DFT results

DFT-LDA gives C2H5NO2 [P21] (at a pressure of 4 GPa) a calculated bandgap of 4.95 eV. LC-ωPBE predicts that SnF4 [C2/c] has a calculated bandgap of 10.54 eV. r²SCAN predicts that PdO2F [C2221] ((010) in-plane biaxial strain of +3%, no out-of-plane cell relaxation) has a calculated bandgap of 0.00 eV. optPBE-vdW predicts that NbWCo10 [P312] (at a pressure of 1.5 GPa) has a calculated bandgap of 0.00 eV. GGA-PBEsol gives VIrGe [P-42m] (with the lattice vectors of TaIrGe) a calculated bandgap of 0.00 eV. HSE predicts that Ni6Pd2Sn3Sb [Pmm2] (-0.5% strain applied along the [001] axis) has a calculated bandgap of 0.00 eV. sX-LDA predicts that In3Al2PSb4 [C2] has a calculated bandgap of 0.66 eV. HSE gives Ti4SnSe6Te4 [P3m1] a calculated bandgap of 0.00 eV. r²SCAN predicts that Y6ScInN8 [P2/m] (+1.6% strain along [100], no Poisson relaxation) has a calculated bandgap of 0.90 eV. r²SCAN gives InAlPAs [P3m1] a calculated bandgap of 1.33 eV. v2-sregTM gives V2Zr3S3Se7 [P3m1] a calculated bandgap of 0.00 eV. Experiment gives Al0.40Ga0.60As (alloy, F-43m) a band gap of 1.92 eV (film, 296 K, band-edge photoluminescence peak energy, composition by AES). HSE gives Al2Ga3As5 [Imm2] a calculated bandgap of 1.89 eV. DFT-LDA predicts that B3AlNAs3 [P3m1] has a calculated bandgap of 0.00 eV. TPSS gives K3In2Br5 [I4/mmm] a calculated bandgap of 1.95 eV. DFT-LDA predicts that C6H2Ga2Cl2O4 [P-1] has a calculated bandgap of 0.82 eV. MS0 predicts that NbFeIrNi [Pmmm] (parallel spin alignment) has a calculated bandgap of 0.00 eV. r²SCAN predicts that Ba2MgAgAl4 [C2/m] (+1.6% uniaxial strain along [010], other dimensions held) has a calculated bandgap of 0.00 eV. r²SCAN predicts that PdAgZnTl [F-43m] has a calculated bandgap of 0.00 eV. rMS-RPBEl gives L12 TiPt3 [Pm-3m] (-0.5% uniaxial strain along [001]) a calculated bandgap of 0.00 eV. GGA-PBEsol gives NaScAg2Cl6 [R3] (at a pressure of 3 GPa) a calculated bandgap of 2.52 eV. optB86b-vdW predicts that NiZn2Al [P63/mmc] has a calculated bandgap of 0.00 eV. GLLB-SC predicts that Rb2Sn2O3 [R-3m] (+3.6% shear, axes [1-100] and [0001]) has a calculated bandgap of 2.29 eV. HSE predicts that MgHfYAg [P4mm] has a calculated bandgap of 0.00 eV. HSE gives Ga2P2SnO8 [P-3] (with the lattice vectors of In2P2SnO8) a calculated bandgap of 4.96 eV. B3PW91 gives HfZrMo4O16 [C2] (at 10 GPa) a calculated bandgap of 4.63 eV. As measured, Mg0.5Zn0.5O (alloy) has a band gap of 4.5 eV (film, metastable solid solution). DFT-LDA gives MgZnO2 [I-42d] ((001)-plane biaxial strain: -0.75%) a calculated bandgap of 2.16 eV. HSE gives Cs2HfF4Br2 [C2/m] a calculated bandgap of 5.98 eV. As measured, unstrained GeSe2 (amorphous) has an optical gap of 2.1 eV (298 K). HSE gives GeSe2 [Fdd2] (+5.4% shear, axes [100] and [010]) a calculated bandgap of 2.46 eV. DD-RSH-CAM predicts that Cs2HfF4I2 [I4/mmm] has a calculated bandgap of 7.57 eV. HSE predicts that Cr2Ga2SeS5 [Cm] (ferromagnetic order) has a calculated bandgap of 1.80 eV. r²SCAN predicts that CaZnO2 [Pmmn] has a calculated bandgap of 3.10 eV. DFT-LDA predicts that Ta6GaSi [P-6m2] has a calculated bandgap of 0.00 eV.